{"compound": "gaseous NiI⁺", "system": "triplet, cation of: nickel monoiodide", "method": "ωB97X-D3(BJ)", "remark": "a ground state's spin is unsure", "zero-point energy [eV]": 0.016, "harmonic wavenumber [cm-1]": 266}
{"compound": "a-InGaZnO (In:Ga:Zn = 2:1:2)", "system": "O atom (neighbours Ga at 1.85 Å (which has 4 O), Ga at 1.92 Å (5 O), Zn at 1.99 Å (4 O)), defect-free, quenched sample 3, 1 eV broadening, energy scale calibrated to ZnO's measured peak", "method": "r²SCAN with half a core hole", "remark": "such values missed their lab check; a learned potential made the glass", "onset of the O K-edge absorption (where the cross-section reaches 0.25 Mb) [eV]": 532.14, "centroid of the O K-edge absorption (over 528 to 548 eV) [eV]": 539.14, "peak energy of the O K-edge absorption (1st of 4 peaks) [eV]": 534.6, "peak energy of the O K-edge absorption (2nd of 4 peaks) [eV]": 536.4, "peak energy of the O K-edge absorption (3rd of 4 peaks) [eV]": 541.1, "peak energy of the O K-edge absorption (4th of 4 peaks) [eV]": 544.9}
{"compound": "CH3CH2CH2CH2* → CH3CH2CH2CH* + H* on the Si-terminated (10-11) surface of hexagonal MoSi2", "method": "rev-vdW-DF2", "C-H distance in the transition state (breaking bond) [Å]": 1.66, "magnitude of the transition state's imaginary frequency (rigid slab) [cm-1]": 898, "net Bader charge on the adsorbate in the transition state [e]": -0.99, "zero-point correction to the forward barrier [eV]": -0.16}
{"compound": "the aqueous equilibrium [TeF5]⁻ + F⁻ ⇌ [TeF6]²⁻", "method": "PBE0-D3(BJ)/SMD//B3LYP-D4 with no outer waters", "remark": "the same calculation in ωB97M-V/SMD missed its lab check; the method's mean absolute error on like measurements is 8.8 log units", "log10 of the binding constant at 25 °C": -2.4}
{"compound": "Mo3S3Br", "space_group": "R-3", "system": "r2SCAN structure", "method": "GGA-PBEsol", "mean Fermi velocity [×10⁵ m/s]": 1.65}
{"compound": "O vacancy with added N near the interface of monoclinic HfO2(001) on amorphous SiO2", "system": "0.2 Å into the monoclinic HfO2 from interface 1", "method": "HSE", "remark": "one site in one model", "net spin moment (charge state +1) [μB]": 0.00, "length of the N atom's shortest bond, to O (charge state +1) [Å]": 1.469, "intrinsic atomic orbital (IAO) charge of the N atom (charge state +1) [e]": -0.65}
{"compound": "Si32C16O48H32 supercell representing OSG (SiCOH) with one CH2 bridge per three oxygen bridges", "system": "reaction Si-O + HBr → Si-Br + H-O of one molecule with one Si-O bond, at one 1.62 Å bond picked as typical, with the attacked Si bonded to 4 O, and the leaving O to 2 Si at an angle of 144° to the bond", "method": "rev-vdW-DF2 on r²SCAN+rVV10 geometries", "remark": "barely checked against measurements; the glass is a bond-switching model; probably about 0.2 eV too low, to judge by coupled cluster on molecules; the attacked bond doesn't fully break", "transition-state energy (relative to the free gas and the empty glass) [eV]": 1.51, "activation barrier (from the molecule's lowest state beside the bond) [eV]": 1.20}
{"compound": "(2×2) phase of fcc-site O on Ir(111) at 1/4 ML coverage", "system": "C atom (bonded to 2 H, O and C) of intact adsorbed EtOH, coverage 0.98 per nm²", "method": "r²SCAN ΔSCF on r²SCAN+rVV10 geometries", "core-level C 1s binding energy (from the Fermi level, calibrated to one measured line) [eV]": 286.03}
{"compound": "clean Mo(110) surface", "system": "C atom (bonded to 2 H, C and S) of intact adsorbed HexSH, coverage 0.89 per nm²", "method": "PBEsol ΔSCF on r²SCAN+rVV10 geometries", "remark": "its lab check passed, but had no case like this; at best metastable, as a reacted form is lower", "core-level C 1s binding energy (from the Fermi level, calibrated to one measured line) [eV]": 285.16}
{"compound": "trigonal Te", "system": "Cl on a lattice site (Cl_{Te})", "method": "DD-RSH-CAM", "remark": "an unsure finite-size correction; spin-orbit coupling matters here, and is left out; a charge may not be stable; this method missed its lab check", "transition level above valence band (+1/0) [eV]": 0.28, "transition level below conduction band (+1/0) [eV]": 0.16, "transition level above valence band (0/-1) [eV]": 0.31, "transition level below conduction band (0/-1) [eV]": 0.13}
{"compound": "decomposition of chemisorbed or physisorbed SiCl2I2 to surface-bound SiCl2I and I on Ni/Si-terminated NiSi(111)", "method": "RPBE//rev-vdW-DF2", "remark": "not checked against measurements", "reaction energy (each species adsorbed separately) [eV]": -1.50}
{"compound": "gaseous CH3Br", "system": "name: bromomethane", "method": "ωB97X-D3(BJ)", "C-H distance (center to ligand) [Å]": 1.086, "C-Br distance [Å]": 1.932, "Br-C-H angle [degrees]": 108, "H-C-H angle [degrees]": 111}
{"compound": "bare a-InGaZnO4", "system": "Ta atom (bonded to 5 N, and to O of the surface) of intact adsorbed Ta(NMe2)5, coverage 0.86 per nm²", "method": "r²SCAN+rVV10", "remark": "one small patch, and a learned potential made the glass; partly dissociated, with a bond stretched by over 18%; at best metastable, as a reacted form is lower; a bond of the surface opens", "shortest bond length Ta-N [Å]": 2.00, "longest bond length Ta-N [Å]": 2.48, "bond length Ta-O (to the surface) [Å]": 1.92, "height above the adsorbate-free surface's top heavy atom [Å]": 1.5}
{"compound": "polar orthorhombic (Pca21) HfO2 with Al on 6.25% of the cation sites and compensating vacancies on 1.56% of the O sites", "system": "(111) film at -1% biaxial strain, one quasi-random Hf30Al2O63 cell, uniform polarization reversal with the polar and spacer layers swapping roles", "method": "GGA-PBEsol", "remark": "the same calculation in r2SCAN+rVV10 missed its lab check; another path to the same state is lower; real films switch at far lower fields", "intrinsic coercive field from the path's steepest slope (forward) [MV/cm]": 9.3, "intrinsic coercive field from the path's steepest slope (backward) [MV/cm]": 8.1}
{"compound": "the reaction NiCp(NO)* + H* → Ni(NO)* + CpH* on Al/Ni-terminated NiAl(110)", "method": "r²SCAN+rVV10//rev-vdW-DF2", "remark": "this method puts whole depositions too far uphill", "reaction energy (each species adsorbed separately) [eV]": 1.71}
{"compound": "added Ag atom in a-Ti38B25N37", "system": "relaxed from the largest voids, mean over sites", "method": "r²SCAN", "remark": "a learned potential made the glass", "Bader charge of Ag (at the easiest hop's saddle) [e]": -0.14, "Bader volume of Ag (at the easiest hop's saddle) [Å³]": 18.1, "magnetic moment of Ag (at the easiest hop's saddle) [μB]": 0.0, "distance from Ag to its nearest atom (at the easiest hop's saddle) [Å]": 2.20}
{"compound": "gaseous MoO2", "system": "name: molybdenum dioxide", "method": "binary-encounter-Bethe (BEB) theory on Hartree-Fock orbitals with an ωB97M-V threshold", "remark": "not checked against measurements; Hartree-Fock's electronic state may differ from DFT's", "electron-impact ionization rate coefficient (Maxwellian electrons, kT = 2 eV) [m³/s]": 2.4e-16, "electron-impact ionization rate coefficient (Maxwellian electrons, kT = 3 eV) [m³/s]": 1.7e-15, "electron-impact ionization rate coefficient (Maxwellian electrons, kT = 5 eV) [m³/s]": 1e-14, "electron-impact ionization rate coefficient (Maxwellian electrons, kT = 10 eV) [m³/s]": 5e-14}
{"compound": "polar orthorhombic Pca2₁ Hf0.5Zr0.5O2 with Al on an Hf site paired with a vacant O site at the 180° domain wall on (010)", "system": "with the tetragonal pattern kept and the polar layers in register, cations ordered in planes that alternate along c, charge +1, defect at (0, 0, 0) and (0.25, -0.25, -0.25) of the non-polar parent's cell, 3-fold O site, one defect per 53 Å² of wall", "method": "PBEsol on r²SCAN+rVV10 geometries", "remark": "not checked against measurements; uncorrected for its images' field, which can attract the wall", "size of its energy difference between the two domains [eV]": 0.072}
{"compound": "a-SiO2 (4.1 OH/nm²)", "system": "reaction O-H* + Mo(NtBu)2(NMe2)2 → O-Mo(NtBu)2(NMe2)* + HNMe2 (Mo(NtBu)2(NMe2)2 = bis(tert-butylimido)bis(dimethylamido)molybdenum) at a full inhibitor layer of bis(dimethylamino)dimethylsilane (bound by SiMe2(NMe2)2 + H* → SiC4H12N* + C2H7N; 2.1 per nm²), 1.45 nm² cell", "method": "HSE06-D3(BJ)//r²SCAN+rVV10", "remark": "not checked against measurements; one patch of a glass that a learned potential made; the slab has a lower form", "reaction energy (from the separated reactants to the adsorbed products) [eV]": -0.22, "reaction energy (from the separated reactants to the separated products) [eV]": 0.18}
{"compound": "surface reaction SiH3N(CH3)2_ads → N(CH3)2_ads + SiH3_ads on Mo5Si3(110), Si termination", "method": "harmonic transition-state theory on optB88-vdW//rev-vdW-DF2", "remark": "the same calculation in rev-vdW-DF2 missed its lab check on barriers; further bonds break past the saddle", "log10 of the forward rate constant in s⁻¹ (200 °C)": 6.3, "log10 of the forward rate constant in s⁻¹ (300 °C)": 7.2, "log10 of the forward rate constant in s⁻¹ (400 °C)": 7.9, "log10 of the backward rate constant in s⁻¹ (300 °C, per site at unit coverages)": 0.0, "log10 of the reaction probability per collision from the gas (300 °C)": 0.0}
{"compound": "dipolar dissociation (DD) channel e⁻ + Mg(SiH3)2 → [SiH3]⁻ + [Mg(SiH3)]⁺ + e⁻ (gas phase)", "method": "ωB97M-V//ωB97X-D3(BJ)", "remark": "not checked against measurements", "thermochemical threshold energy at 0 K [eV]": 7.48}
{"compound": "gaseous SeH(SH)⁻", "system": "doublet, anion of: hydrido(sulfanyl)selenium", "method": "ωB97X-D3(BJ)", "Se-H distance (center to ligand) [Å]": 1.463, "Se-S distance [Å]": 2.826, "H-Se-S angle [degrees]": 87}
{"compound": "gas-phase dissociation Hf(tBu)Cl3⁺ → HfCl3 + tBu⁺", "method": "ωB97M-V//ωB97X-D3(BJ)", "remark": "not checked against measurements", "dissociation energy at 0 K [eV]": 1.40}
{"compound": "pyridine adsorbed on bare bixbyite In2O3(111)", "system": "coverage 0.56 per nm², intact", "method": "HSE06-D3//r²SCAN+rVV10", "adsorption energy (negative if bound) [eV]": -1.39}
{"compound": "a-InGaZnO (In:Ga:Zn = 3:1:2)", "system": "O atom (bonded to 2 In, 1 Ga and 1 Zn; 2.73 Å from the defect) at interstitial H (charge +1; as a hydroxyl; nearest metals Zn at 2.3 Å, Ga at 2.4 Å, Zn at 2.7 Å, In at 2.8 Å and Ga at 2.9 Å)", "method": "r²SCAN", "remark": "not checked against measurements; a learned potential made the glass; without the cell's charged background, about 0.2 eV higher per unit of positive charge; with the core hole its sign may differ", "initial-state O 1s binding-energy shift (relative to its element's mean in the defect-free film) [eV]": 0.59, "initial-state O 1s binding-energy shift (relative to the same atom without the defect) [eV]": 0.03}
{"compound": "monoclinic HfO2", "space_group": "P21/c", "system": "C on Hf's site, neutral, C relaxed off the site, like an interstitial beside a vacancy", "method": "r²SCAN", "displacement of C from the lattice site [Å]": 1.29}
{"compound": "[Cu(NH2OH)(H2O)5]²⁺ + NH2OH ⇌ [Cu(NH2OH)2(H2O)4]²⁺ + H2O in water", "system": "ligand, in any protonation state: hydroxylamine", "method": "PBE0-D3(BJ)/SMD//B3LYP-D4 with no outer waters", "remark": "the same calculation in ωB97M-V/SMD missed its lab check; the method's mean absolute error on like measurements is 8.8 log units", "log10 of the binding constant at 25 °C": 5.0}
{"compound": "a-Si3N4 slab terminated by NH2 (4.3 nm⁻²) and NH (4.3 nm⁻²)", "system": "reaction N-H* + Hf(NMe2)4 → N-Hf(NMe2)3* + HNMe2 (Hf(NMe2)4 = tetrakis(dimethylamido)hafnium) at a full inhibitor layer of dichlorodimethylsilane (bound by SiMe2Cl2 + H* → SiC2H6Cl* + HCl; 2.6 per nm²), less one molecule per cell,, 1.16 nm² cell, gas at 10 Pa", "method": "transition-state theory on r²SCAN+rVV10", "remark": "not checked against measurements; its edge-sharing tetrahedra may be unusually reactive; one patch of a glass that a learned potential made; the slab has a lower form; with estimated vibrations", "log10 of the net rate per site in s⁻¹, ignoring competing reactions (150 °C)": -6.6, "log10 of the net rate per site in s⁻¹, ignoring competing reactions (250 °C)": -6.5, "log10 of the net rate per site in s⁻¹, ignoring competing reactions (350 °C)": -6.5}
{"compound": "MgO", "space_group": "Fm-3m", "system": "primary knock-on oxygen atom, bonded to 6 Mg, 184-atom cell at 0 K, kicked about 3° off [111], 53° from pointing at a bonded neighbour, on a line that passes 0.2 Å from the Mg atom 3.6 Å ahead", "method": "r²SCAN molecular dynamics", "greatest kinetic energy of any other atom (after a recoil of 11.9 eV) [eV]": 0.9, "greatest kinetic energy of any other atom (after a recoil of 14.3 eV) [eV]": 1.2, "greatest kinetic energy of any other atom (after a recoil of 17.2 eV) [eV]": 1.6, "greatest kinetic energy of any other atom (after a recoil of 20.6 eV) [eV]": 1.9, "greatest kinetic energy of any other atom (after a recoil of 24.8 eV) [eV]": 5.2, "greatest kinetic energy of any other atom (after a recoil of 29.7 eV) [eV]": 9.5}
{"compound": "amorphous InZnO_x (In/Zn = 5/1)", "system": "O atom (bonded to 3 In; 3.89 Å from the defect) at interstitial H (charge -1; as H on metal; nearest metals In at 1.9 Å, In at 1.9 Å, Zn at 2.8 Å, Zn at 2.9 Å and In at 3.1 Å)", "method": "HSE06 on r²SCAN geometries", "remark": "such values missed their lab check; a learned potential made the glass; usually not the lowest form at this charge; includes a lasting rearrangement of the glass", "quadrupole coupling C_Q of ¹⁷O [MHz]": 4.98}
{"compound": "bare W(110)", "system": "S atom (bonded to H and C, and to 2 W of the surface) of intact adsorbed MeSH, coverage 0.88 per nm²", "method": "r²SCAN+rVV10", "remark": "at best metastable, as a reacted form is lower", "bond length S-H [Å]": 1.36, "bond length S-C [Å]": 1.82, "bond length S-W (to the surface) [Å]": 2.43, "height above the adsorbate-free surface's top heavy atom [Å]": 2.0}
{"compound": "Cu(110) surface carrying 2.8 adsorbed sulfur atoms per nm², with no termination before adsorption", "system": "removal of one surface atom as Cu(g), 0.72 nm² cell", "method": "r²SCAN+rVV10", "remark": "not checked against measurements; an upper bound", "removal energy (at the easiest site found, with any ligands taken from the surface) [eV]": 4.53}